| Formula | Symmetry | Theory | D(EF) [per eV per atom] |
|---|---|---|---|
| Ag6InCl12 | R-3 | r2SCAN+rVV10 | 0.30 |